Computed values

* RbAu3Se2 in P-3m1: HSEsol formation enthalpy -0.5 eV/atom
* LiNiPd2 in Fm-3m: r2SCAN formation enthalpy -0.2 eV/atom
* Cs2Hg6S7 in P42nm: r²SCAN+rVV10 formation enthalpy -0.5 eV/atom
* V2OBr2 in I4/mmm: r²SCAN+rVV10 formation enthalpy -1.5 eV/atom
* VIrGe in F-43m: r2SCAN formation enthalpy -0.6 eV/atom
* α-sodium thioantimonate: r²SCANh formation enthalpy -1.0 eV/atom
* matlockite-type calcium fluorochloride: r2SCAN formation enthalpy -3.5 eV/atom
* La2Pt3 in P4/mbm: r2SCAN formation enthalpy -1.1 eV/atom
* 1T-zirconium diselenide in P-3m1: r²SCAN+rVV10 formation enthalpy -1.6 eV/atom
* K3SbSe4 in R3c: r²SCAN+rVV10 formation enthalpy -1.0 eV/atom
* TlNi2S2 in I4/mmm: PBE formation enthalpy -0.3 eV/atom
* NbIBr3 in Cc: r²SCAN+D4 formation enthalpy -0.9 eV/atom
* K3Mg4Se4Br3 in Amm2: r²SCANh formation enthalpy -1.7 eV/atom
* Mg2Ni3AlO8 in R3m: r2SCAN formation enthalpy -2.0 eV/atom
* AgCuF5 in P-1: HSE06 formation enthalpy -1.4 eV/atom
* Mg5Po3Te2 in Cmc21: r²SCAN+rVV10 formation enthalpy -0.8 eV/atom